DFT results

formula  system  functional  remark  quadrupole coupling C_Q of ¹⁷O [MHz]  field-gradient asymmetry η
amorphous InGaZnO4 (cooled at 3 K/ps)  O atom (bonded to 3 In and 1 Ga; 3.50 Å from the defect) at interstitial H (charge -1; as a hydroxyl; nearest metals Ga at 2.5 Å, Zn at 2.5 Å, In at 2.6 Å, In at 2.6 Å and Zn at 3.3 Å)  r²SCAN  such values missed their lab check; a learned potential made the glass; it may ionize in a larger cell; metals trap two of the electrons, and in HSE06 such forms are almost never as stable as charge +1  -2.83  0.83